First-principles data

| crystal | space group | case | functional | remark | quadrupolar coupling constant χ of oxygen-17 [MHz] | net spin within the atom's Voronoi cell [electrons] |
|---|---|---|---|---|---|---|
| o-HfO2 | Pca2_1 | tantalum-carbon pair (Ta_{Hf}–C_{O}), charge 0, spin 1/2, on the O site with 3 Hf at a mean 2.10 Å, about C1 symmetry, nucleus: O with 3 Hf at 2.04 to 2.14 Å, 2.73 Å from the atom with the most spin | r2SCAN on HSE06 geometries | this charge is never the stable one; the electron may be partly the host's own | 1.66 | 0.040 |
| θ-Al2O3 | C2/m | silicon-gallium pair (Si_{Al}–Ga_{Al}), charge 0, spin 1/2, on the Al site with 4 O at a mean 1.77 Å and the Al site with 4 O at a mean 1.77 Å, about C1 symmetry, nucleus: O with 2 Al at 1.82 to 1.83 Å and 1 Ga at 1.84 Å, 3.34 Å from the atom with the most spin | r2SCAN on HSE06 geometries | this charge is never the stable one | 3.36 | 0.062 |